Computed values

With HSE06@PBE, we obtain for BaMgSe2 (#166) (at 6 GPa) a calculated energy gap of 2.31 eV. Calculations on Cr2PBr2I (#25) (spins alternating (110) planes) with rev-vdW-DF2 yield a density ρ of 4.908 g/cm³ and a nearest-neighbor distance averaged over all atoms of 2.494 Å.